First-principles data

Al1 B1 P2 (#115), at 4 GPa
functional: PET-MAD-S 1.6 (machine-learned potential)
lowest optical phonon at the zone centre (negative if imaginary): 200.2 cm⁻¹

As2 Cd1 Pb1 (#122)
functional: DFT-r2SCAN
remark: metallic, and in good metals electrons carry most of the heat; the lattice part leaves out scattering by electrons, so may be too high
lowest optical phonon at the zone centre (negative if imaginary): 37.68 cm⁻¹
mean lattice thermal conductivity at 300 K: 8.620 W/(m K)
lattice thermal conductivity across the c axis at 300 K: 8.339 W/(m K)
lattice thermal conductivity along the c axis at 300 K: 9.182 W/(m K)
mean lattice thermal conductivity at 300 K with a single isotope of each element: 8.730 W/(m K)